Calculated properties

amorphous SiO2 with 4.1 OH per nm², reaction C4H12NSi* + NH3 → C4H14N2Si + H* at a full inhibitor layer of bis(dimethylamino)dimethylsilane (bound by SiMe2(NMe2)2 + H* → SiC4H12N* + C2H7N; 2.1 per nm²), 1.45 nm² cell; HSE06-D3(BJ)//r2SCAN+rVV10 (remark: r2SCAN+rVV10 missed its lab check on layers' densities and losses; one patch of a glass that a learned potential made; the slab has a lower form); energy barrier with respect to the adsorbed state 1.10 eV; apparent barrier (transition state vs. separated reactants) 0.78 eV; ΔE, separated reactants → adsorbed products 0.15 eV; reaction energy between isolated reactants and isolated products 1.28 eV; product desorption energy 1.13 eV
bare Si(100), with buckled dimers (p(2×2)), reaction ZrCl4 → ZrCl3* + Cl* (dissociative adsorption), calculated in a cell of 1.18 square nanometers; rev-vdW-DF2//r2SCAN+rVV10 (remark: r2SCAN+rVV10 missed its lab check on barriers; a higher saddle may lie on the way; the saddle covers only a later part of the step); ΔE‡ relative to the adsorbed reactants 0.07 eV; ΔE‡ relative to separated reactants -1.50 eV; backward energy barrier 0.06 eV; overall activation energy (maximum energy increase from any state to any later state) 0.07 eV